DFT results

crystal, space group, method, max. longitudinal piezo coefficient e [C/m2], maximum longitudinal piezoelectric strain constant [pC/N], max. piezo charge constant d (shear mode) [pC/N], magnitude of the hydrostatic piezoelectric strain constant [pC/N], maximum longitudinal piezoelectric voltage coefficient [mV m/N], largest squared electromechanical coupling coefficient for thickness vibration [%]
CuV3O8, Cm, PBEsol+U, 1.40, 17.6, 40.1, 7.8, 104, 4.5